Calculated properties

1. NbMo2 intermetallic (space group I4/mmm): r2SCAN frequency of the lowest Γ-point optical mode (negative values denote imaginary frequencies) 192.2 1/cm